Compound, Symmetry, System, Theory, Remark, Result
monoclinic CoRhAs2P2, "Pc, #7", -, AM05, doubtful: it includes the strain energy of another functional's geometry, E_f -0.5 eV per atom
monoclinic MgTl2Cl4, "C2/m, #12", -, PET-MAD-S 1.6 (machine-learned potential), without LO-TO splitting, highest optical phonon frequency at Γ 280 cm^-1
Ta4AlC3, P63/mmc, "Ru substituting for Ta (6-fold site), 3.12% Ru", HISS, -, "near-Fermi-level density of states (DOS, window half-width ≈ 0.4 eV) 0.235 states/eV per atom"
ZrTeHI, -, "Sb_Te in a sheet, on 1 of 9 sublattice sites", r2SCAN+rVV10, -, calculated widest DOS gap near the Fermi level EF 1.321 eV; calculated highest occupied to lowest unoccupied eigenvalue gap 0.000 eV
monoclinic Ca2Sb2O2Se3, "C2/m, #12", -, WC, -, E_f -1.5 eV per atom
cubic ZrRhZnIn, "F-43m, #216", "(110)-oriented surface, 6.9 Å thin film", SevenNet-l3i5 (machine-learned potential), -, E_surf 0.8 J/m2
YAg7Al5, C2, "neutral Al-on-Ag antisite (next to 5 Ag, 5 Al and 2 Y), 26-atom cell, from the pure elements", MACE-MPA-0 (machine-learned potential), -, formation enthalpy 0.2 eV
Nb2CuC, P63/mmc, "(11-20) surface, 6.2 Å film", HSE06, doubtful: it includes the strain energy of another functional's geometry, E_surf 2.4 J/m2
tetragonal ordered SrTa0.5Nb0.5NO2, "I4, #79", -, TPSS, "doubtful: the pseudopotential, basis or grid may have caused an error", volume per atom 13 Å³/atom
orthorhombic Ta5Ti3C8, "C222, #21", "Mg_Ti (site 2 of 2), on 1 of 6 sublattice sites", r2SCAN, -, energy of substitution 2.8 eV
SrSn2Se3, C2/m, "Bi substituting for Sn, 1 in 10", r2SCAN, -, lattice parameter a 7.519 Å; b lattice parameter 12.99 Å; cell length c 4.332 Å; avg. dopant–NN distance (6 neighbors) 3.087 Å; change in cell volume per atom 0.941 %
orthorhombic KCN, "Pmmn, #59", "(001)-oriented surface, 5.3 Å thin film", N12-SX, -, CBM depth below vacuum 0.8 eV
triclinic Ca3Ni2Ga3, "P-1, #2", "neutral v_Ca (14-fold site), 32-atom supercell, elemental reference states", r2SCAN, -, formation enthalpy 2.2 eV
monoclinic Li2Mg4Ni2Ag, "Cm, #8", -, PBEsol, -, "near-Fermi-level density of states (DOS, window half-width ≈ 0.4 eV) 0.450 states/eV per atom; ΔH_mix relative to Mg6Ni2Ag (P-3m1) and Li6Ni2Ag (P-3m1) -25.91 meV per atom"
monoclinic Zr2TiN2, "C2/m, #12", "neutral v_N (next to 2 Ti and 4 Zr), 30-atom supercell, elemental reference states", MACE-MPA-0 (machine-learned potential), -, formation enthalpy 3.9 eV
rock-salt AgBr, Fm-3m, "neutral Cu interstitial, 32-atom cell, Br-rich", r2SCAN+D4, doubtful: it includes the strain energy of another functional's geometry, formation enthalpy 1.9 eV
orthorhombic Ca3Mg2In2, "Immm, #71", -, HSE06, doubtful: it includes the strain energy of another functional's geometry, E_f -0.3 eV per atom
monoclinic Cs6AlSb3, "P21/m, #11", -, r2SCAN+rVV10, -, calculated VBM–CBM gap 0.9 eV
chalcopyrite ZnGeAs2, -, "Si_Ge, on 1 of 10 sublattice sites", PET-MAD-S 1.6 (machine-learned potential), -, energy of substitution -0.2 eV
orthorhombic Bi3TaO7, "C2221, #20", "Mo_Ta, on 1 of 4 sublattice sites", SOGGA, doubtful: it includes the strain energy of another functional's geometry, energy of substitution 3.7 eV
monoclinic K2HgTe2, "C2/m, #12", "(001)-oriented surface, 8.4 Å thin film", HSE06, -, calculated VBM–CBM gap 2.6 eV
tetragonal Zr5VRu4, "P4/mmm, #123", -, r2SCAN, not the ground state; doubtful, volume per atom 17 Å³/atom
monoclinic PtAg3, "C2/m, #12", "(010)-oriented surface, 7.1 Å thin film", r2SCAN+SOC, -, calculated VBM–CBM gap 0.0 eV
hexagonal Zr6Al2P, "P-62m, #189", "neutral Zr_i, 27-atom supercell, elemental reference states", LDA, doubtful: it includes the strain energy of another functional's geometry, formation enthalpy 1.4 eV
tetragonal HfNi2Si2, "I4/mmm, #139", "Na_Hf, on 1 of 5 sublattice sites", r2SCAN, -, lattice parameter a 3.761 Å; cell length c 9.563 Å; avg. dopant–NN distance (16 neighbors) 2.982 Å; change in cell volume per atom 1.377 %
orthorhombic V2Cr2GaSe8, "Imm2, #44", "(110)-oriented surface, 10.1 Å thin film", r2SCAN, -, E_surf 0.3 J/m2
tetragonal Ge, "P43212, #96", "Mg_Ge (site 1 of 2), on 1 of 48 sublattice sites", vdW-DF, -, calculated highest occupied to lowest unoccupied eigenvalue gap 0.000 eV
Ag2Zn8Ga, C2/m, "(100) surface, 20.1 Å film", HSE06, -, electron work function 4.1 eV
hexagonal TiAgIn, "P63/mmc, #194", "(11-20)-oriented surface, 9.3 Å thin film", r2SCAN+D3(BJ), -, calculated VBM–CBM gap 0.0 eV
rhombohedral Ti3Cu3S8, "R-3m, #166", -, PBEsol, -, lattice parameter a 6.898 Å; cell length c 17.39 Å; theoretical density 4.108 g/cm³; average nearest-neighbor distance 2.273 Å; average distance between Cu and its 4 nearest neighbours 2.285 Å
monoclinic Pd5Au, "C2/m, #12", -, r2SCAN+SOC, -, "near-Fermi-level density of states (DOS, window half-width ≈ 0.2 eV) 1.675 states/eV per atom"
orthorhombic FeAl, "Imma, #74", "neutral Fe_Al, Fe-rich environment, 36 atoms per supercell", SevenNet-l3i5 (machine-learned potential), -, formation enthalpy -0.2 eV